Computed values

Formula  Case  Theory  Remark  ¹¹⁵In C_Q [MHz]
amorphous InGaZnO4 of low density (5.53 g/cm³)  In atom (bonded to 5 O; 3.76 Å from the defect) at an O vacancy holding two H (charge 0; as two H on metals; the missing O was bonded to 4 In; nearest metals In at 2.1 Å, In at 2.3 Å, In at 2.3 Å, In at 2.5 Å and Zn at 3.5 Å)  LAK on r2SCAN geometries  such values missed their lab check, which had only other elements; a learned potential made the glass; the structure isn't a minimum in HSE06  159